1. rhombohedral KNbO₃ (space group R3m), +1% equibiaxial strain in (101̄0): GW (G₀W₀@LDA) calculated band gap 3.54 eV